Calculations on a surface Si atom (bonded to 4 O, and to N of the adsorbate; 1.5 Å below the adsorbate-free surface's top heavy atom) beside intact adsorbed benzotriazole on dehydrated a-SiO2 (strained, exposed Si sites, 1.4 free OH nm⁻²) (0.69 nm⁻² coverage) with r²SCAN+rVV10 (remark: one small patch, and a learned potential made the glass; the surface is metastable, as it has a lower form) yield a minimum Si–O bond length of 1.69 Å, a max. Si-O bond distance of 1.74 Å and a Si(surface)-N(adsorbate) bond distance of 1.89 Å.